DFT results

Bi2Cu2InO4Se2 [I4/mmm] | r2SCAN+rVV10 | mean Bader atomic volume of bismuth: 19.8 Å^3 | mean Bader atomic volume of copper: 12.6 Å^3 | mean Bader atomic volume of indium: 11.7 Å^3 | mean Bader atomic volume of oxygen: 12.5 Å^3 | mean Bader atomic volume of selenium: 25.6 Å^3
SrCaOTe [P4/nmm] | HSE06 hybrid DFT | computed E_g (direct): 2.66 eV | computed fundamental gap including spin–orbit effects: 2.44 eV | computed spin-orbit-corrected direct band-gap energy: 2.44 eV
Ba2VO4 [I4/mmm] | GW (G0W0@r2SCAN) | computed E_g (direct): 1.89 eV | computed fundamental gap including spin–orbit effects: 1.68 eV | QP renormalization factor Z_VBM: 0.70 | Z_CBM: 0.71
PtAu14Zn [Amm2] | r2SCAN meta-GGA | electric field gradient V_zz at Zn: -2.03 ×10²¹ V/m² | electric field gradient asymmetry η at the zinc nucleus: 0.57 | magnitude of e²qQ/h at the Zn site: 5.99 MHz | highest-frequency Zn NQR line: 1.70 MHz
Li2HPO3·H2O [P21/c] | HSE06 hybrid DFT | computed bandgap energy: 7.92 eV
BaPd2SnS4 [C2] | r2SCAN shifted to the HSE06 gap | direct absorption onset at α = 10 μm⁻¹: 1.75 eV | ideal solar conversion efficiency of a 0.5 micron thick PV cell without phonon-assisted absorption: 19.3 %
NbNiGa [F-43m] | r2SCAN meta-GGA | incompressibility: 171 GPa
Suzuki-type Li6MgBr8 [Fm-3m] | r2SCAN meta-GGA | energy offset between the first and second valence bands: 0.00 eV
Sr3AuGa3Ge2 [P-62m] | r2SCAN meta-GGA | shear modulus μ: 32.4 GPa | E: 80.9 GPa | Poisson's ratio σ: 0.25 | D_calc: 6.39 g/cc | hydrostatic bulk modulus: 53.1 GPa | universal anisotropy index A^U: 0.73
Ca3Ta3VN8 [R-3m] | r2SCAN meta-GGA | vanadium site moment: 0.98 μ_B
lanthanum hexaferrite [Cmcm] | r2SCAN+U | formation energy per atom: -1.84 eV per atom
RbCrS2 [R-3m] | r2SCAN meta-GGA | net magnetization: 0.40 T